Task: estimate the HSE06 result for the (Mg_Al + La_Al) complex in alpha-alumina (#167) (charge 0, spin 1/2, about C1 symmetry, nucleus: Al with 6 O at 1.79 to 2.00 Å, 1.97 Å from the atom with the most spin).
Answer: quadrupole coupling eQVzz/h of ²⁷Al 4.39 MHz, field-gradient asymmetry η 0.79, net spin on the atom (in its Voronoi cell) -0.008 electrons, net s spin on the atom (in its PAW sphere) -0.002 electrons, net p spin on the atom (in its PAW sphere) -0.003 electrons and net d spin on the atom (in its PAW sphere) -0.002 electrons

Task: estimate the HSE06 result for a Pt_Al center in aluminum nitride (charge +1, spin 1, about C3v symmetry, nucleus: Al with 4 N at 1.87 to 1.89 Å, 3.18 Å from the atom with the most spin, mean of 6 alike).
Answer: quadrupole coupling eQVzz/h of ²⁷Al -2.62 MHz, field-gradient asymmetry η 0.78, net spin on the atom (in its Voronoi cell) 0.013 electrons, net p spin on the atom (in its PAW sphere) 0.001 electrons and net d spin on the atom (in its PAW sphere) 0.005 electrons